{"formula": "methylated amorphous SiO2 (a model of SiOCH), with 2.8 Si-CH3 and 1.4 OH per nm²", "case": "reaction O-H* + Ru(tmm)(CO)3 → O-Ru(CO)3(tmm·H)* (Ru(tmm)(CO)3 = tricarbonyl(trimethylenemethane)ruthenium) at a full inhibitor layer of octylphosphonic acid (bound by OctPO3H2 + OH* → PC8H18O3* + H2O; 0.7 per nm²), 1.45 nm² cell", "xc": "HSE06-D3(BJ)//r2SCAN+rVV10", "remark": "not checked against measurements; one patch of a glass that a learned potential made; the slab may have a lower form", "energy of the transition state with respect to the separated reactants [eV]": 1.99, "activation energy from the adsorbed state [eV]": 2.71, "change in transition-state energy on inhibition, inhibited minus uninhibited, most favourable site on each surface [eV]": 1.55, "adsorbed-product state energy with respect to the isolated reactants [eV]": 1.00}
{"formula": "a-Si3N4 surface bearing 4.3 NH2 groups and 4.3 NH groups per nm²", "case": "reaction [C2H4S2]H* + MoO2Cl2 → [C2H4S2]MoO2Cl* + HCl at a full inhibitor layer of 1,2-ethanedithiol (bound by ethanedithiol + NH2* → C2H5S2* + NH3; 3.4 per nm²), simulation cell cross-section 1.16 nm²", "xc": "r2SCAN+rVV10", "remark": "not checked against measurements; its edge-sharing tetrahedra may be unusually reactive; one patch of a glass that a learned potential made; the reference layer relaxed to a lower form; the slab has a lower form", "energy of the transition state with respect to the separated reactants [eV]": 0.18, "activation energy from the adsorbed state [eV]": 0.88, "adsorbed-product state energy with respect to the isolated reactants [eV]": -0.40, "reaction energy including product desorption, relative to the separated reactants [eV]": -0.06}
{"formula": "bare Ru(0001)", "case": "reaction Ru(EtCp)(dmpd) → C14H19Ru* + H* (by C-H scission; Ru(EtCp)(dmpd) = (2,4-dimethylpentadienyl)(ethylcyclopentadienyl)ruthenium) at a full inhibitor layer of aniline (bound by aniline → C6H6N* + ½ H2; 1.9 per nm²), 1.57 nm² cell", "xc": "rev-vdW-DF2//r2SCAN+rVV10", "remark": "not checked against measurements", "energy of the transition state with respect to the separated reactants [eV]": -0.36, "activation energy from the adsorbed state [eV]": 0.53, "change in transition-state energy on inhibition, inhibited minus uninhibited, most favourable site on each surface [eV]": 0.80, "adsorbed-product state energy with respect to the isolated reactants [eV]": -1.03}
{"formula": "a-Al2O3 with a surface OH coverage of 7.2 per nm²", "case": "reaction O-H* + Ru(EtCp)2 → O-Ru(EtCp)* + EtCpH (Ru(EtCp)2 = bis(ethylcyclopentadienyl)ruthenium) at a full inhibitor layer of aniline (bound by aniline + OH* → C6H6N* + H2O; 4.5 per nm²), less one molecule per cell,, simulation cell cross-section 1.11 nm²", "xc": "r2SCAN+rVV10", "remark": "not checked against measurements; a surface atom is drawn up, over an unknown barrier; from a constrained structure, not a true saddle; one patch of a glass that a learned potential made; the slab has a lower form", "energy of the transition state with respect to the separated reactants [eV]": 4.03, "change in transition-state energy on inhibition, inhibited minus uninhibited, most favourable site on each surface [eV]": 3.16}
{"formula": "bare (110) face of tungsten", "case": "reaction [C7H7N]H* + HfCl4 → [C7H7N]HfCl3* + HCl at a full inhibitor layer of p-toluidine (bound by toluidine → C7H8N* + ½ H2; 2.0 per nm²), simulation cell cross-section 1.48 nm²", "xc": "rev-vdW-DF2//r2SCAN+rVV10", "remark": "not checked against measurements", "energy of the transition state with respect to the separated reactants [eV]": 0.55, "activation energy from the adsorbed state [eV]": 1.71, "adsorbed-product state energy with respect to the isolated reactants [eV]": 0.42, "reaction energy including product desorption, relative to the separated reactants [eV]": 0.73}
{"formula": "bare (111) face of copper", "case": "reaction Ru(EtCp)2 → C14H17Ru* + H* (by C-H scission; Ru(EtCp)2 = bis(ethylcyclopentadienyl)ruthenium) at a full inhibitor layer of aniline (bound by aniline → C6H6N* + ½ H2; 5.4 per nm²), less one molecule per cell,, simulation cell cross-section 1.48 nm²", "xc": "rev-vdW-DF2//r2SCAN+rVV10", "remark": "not checked against measurements", "energy of the transition state with respect to the separated reactants [eV]": 1.89, "activation energy from the adsorbed state [eV]": 2.50, "change in transition-state energy on inhibition, inhibited minus uninhibited, most favourable site on each surface [eV]": 1.55, "adsorbed-product state energy with respect to the isolated reactants [eV]": 1.53}
{"formula": "a-HfO2 with a surface OH coverage of 6.7 per nm²", "case": "reaction O-H* + Hf(NEtMe)4 → O-Hf(NEtMe)3* + HNEtMe (Hf(NEtMe)4 = tetrakis(ethylmethylamido)hafnium) at a full inhibitor layer of butylphosphonic acid (bound by BuPO3H2 + OH* → PC4H10O3* + H2O; 3.3 per nm²), simulation cell cross-section 1.19 nm²", "xc": "optB88-vdW//r2SCAN+rVV10", "remark": "not checked against measurements; a structure isn't fully relaxed; from a constrained structure, not a true saddle; one patch of a glass that a learned potential made; other bonds change too", "energy of the transition state with respect to the separated reactants [eV]": 3.38, "activation energy from the adsorbed state [eV]": 4.49, "change in transition-state energy on inhibition, inhibited minus uninhibited, most favourable site on each surface [eV]": 5.56}
{"formula": "clean TiN(100)", "case": "reaction Mo(PhEt)2 → Mo(PhEt)* + PhEt* (Mo(PhEt)2 = bis(ethylbenzene)molybdenum) at a full inhibitor layer of ethanol (bound by EtOH → C2H5O* + ½ H2; 6.7 per nm²), simulation cell cross-section 1.78 nm²", "xc": "r2SCAN+rVV10", "remark": "not checked against measurements; a structure isn't fully relaxed; a surface atom is drawn up, over an unknown barrier; from a constrained structure, not a true saddle", "energy of the transition state with respect to the separated reactants [eV]": 7.56, "change in transition-state energy on inhibition, inhibited minus uninhibited, most favourable site on each surface [eV]": 7.58}